Formula  Space group  Functional  net spin moment [μB/atom]
SrGa₂(SeO₃)₄  P1̄, #2  DFT-r2SCAN  0.00